Calculated properties

r²SCAN predicts that CrRh2Se4 (P-1, No. 2) has a lattice constant a of 3.670 Å, a lattice constant b of 6.508 Å and a lattice constant c of 6.697 Å.